## Ag₂Ta₄O₁₁ (space group R3̄c, rhombohedral), for T = 300 K
r²SCAN results
lattice thermal conductivity within one 100 nm grain (a): 1.3 W/(m K)
lattice thermal conductivity within one 100 nm grain (b): 1.3 W/(m K)
lattice thermal conductivity within one 100 nm grain (c): 1.9 W/(m K)